DFT results

r2SCAN+D3(BJ)-ATM gives a Ga substitutional on In (next to 3 As and 1 P) in Al4 As3 In2 P3 [P3m1, No. 156] (1 in every 8 substituted) an energy of substitution of -0.40 eV.
MACE-MPA-0 (machine-learned potential) predicts that a Re substitutional on P in chalcopyrite-type CuPN2 (1 in every 10 substituted) has an energy of substitution of 2.44 eV.
r2SCAN+D4 gives a S substitutional on P (site 1 of 3) in As2 In8 P3 Sb3 [Cm, No. 8] (1 in every 9 substituted) (remark: doubtful) an energy of substitution of -0.29 eV.
SOGGA gives W substituting for Ta (site 1 of 2) in TaRh [Pmma] (1 in 12) (remark: doubtful: it includes the strain energy of another functional's geometry) an energy of substitution of 0.60 eV.
SevenNet-0 (machine-learned potential) predicts that N substituting for B (next to 5 B and 1 C) in B13C2 [R-3m] (1 in 52) has an energy of substitution of 1.67 eV.
PBEsol predicts that Ti substituting for La in LaCN2F [Cmcm] (1 in 6) has an energy of substitution of 4.27 eV.
SG4 gives an Al substitutional on B in B2 Rb2 Se7 [P-1, No. 2] (1 in every 8 substituted) (remark: doubtful: it includes the strain energy of another functional's geometry) an energy of substitution of -1.25 eV.
PBEsol gives a Zn substitutional on Si in Pd5 Si1 Sn1 [P4/mmm, No. 123] (1 in every 4 substituted) an energy of substitution of 1.89 eV.
HSE06 predicts that a Sr substitutional on Ba (site 2 of 2) in Ba2 Bi2 O7 [Imma, No. 74] (1 in every 8 substituted) has an energy of substitution of -0.05 eV.
HSE06 predicts that Sc substituting for Sr in SrO2 [Cmcm] (1 in 16) has an energy of substitution of -1.27 eV.
r2SCAN+SOC predicts that an As substitutional on Sb (site 1 of 3) in Au1 Ni3 Sb4 Sr2 [C222, No. 21] (1 in every 12 substituted) has an energy of substitution of -0.22 eV.
PBEsol predicts that a vanadium substitutional on Sc (4-fold site) in Co2 Sc5 Te1 [Fmmm, No. 69] (1 in every 20 substituted) has an energy of substitution of 0.40 eV.